Calculated properties

SnN₂ [Pa-3], (001) face, film 12.7 angstroms in thickness
functional: optB86b-vdW
conduction band minimum below the vacuum level: 4.00 eV

Mo₄V₃ [R-3], Cr replacing Mo (next to 2 Mo and 6 V), 1 of 16 replaced
functional: DFT (LDA)
mean density of states in a window of roughly ±0.4 eV centred on EF: 0.757 states/eV per atom

CsCdBiBr6 [P312], (11-20) surface, 14.5 Å film
functional: DFT-r2SCAN
ionization energy: 7.05 eV

wadsleyite-type Zn₂SiO₄, B replacing Si, 1 of 4 replaced
functional: DFT-r2SCAN
substitutional energy: 4.14 eV

AuYbSb [P6₃mc], (10-10) face, film 12.1 angstroms in thickness
functional: SevenNet-l3i5 (machine-learned potential)
surface formation energy: 0.65 J m-2

Sn₂MnTiSr₆O₁₄ [Amm2]
functional: DFT-PBEsol
remark: doubtful: the cell and its end members may not have kept one structure
ΔH_mix relative to Sr₃MnSnO₇ (I4mm) and Sr₃TiSnO₇ (I4mm): -8.189 meV per atom

Ga5Al2P5As2 [Cm], neutral P vacancy (site 1 of 5), 28-atom cell, from the pure elements
functional: DFT-PBEsol
ΔEf: 3.27 eV

orthorhombic ZnCu₂SiS₄, As replacing Si, 1 of 4 replaced
functional: DFT-r2SCAN
net μ_spin per cell: 1 μB
largest single-site spin moment (m_max): 0.134 μB

NiCo₄Fe [P3m1], (11-20) face, film 4.9 angstroms in thickness
functional: DFT-HSE06
calculated band gap: 0.00 eV

RhAsP [P2₁/c]
functional: optPBE-vdW
remark: doubtful
CBM effective mass: 0.42 m_e

Sn₂Pb₅Se₇ [Immm], neutral Se vacancy defect (site 4 of 4), 28 atoms per supercell, pure elements as reference
functional: DFT-PBEsol
ΔEf: 2.18 eV

CsH2I [Pmmn], (100) surface, 10.8 Å film
functional: DFT-r2SCAN
conduction band minimum below the vacuum level: 0.82 eV

Fe6SiGe2 [P-62m]
functional: DFT-PBEsol
E_form: -0.23 eV/atom

Cd₄Sr₆GeP₇ [C2/m], dopants close together
functional: DFT-r2SCAN
remark: doubtful
pair interaction energy E_int (negative values indicate attraction): -0.074 eV

In₃Pd₂ [P-3m1], Y replacing In (11-fold site), 1 of 18 replaced
functional: DFT-PBEsol
substitutional energy: -0.58 eV

ReMoS₄ [Pm], 2D sheet, 2L
functional: HSE06+D3(BJ)
calculated band gap: 0.84 eV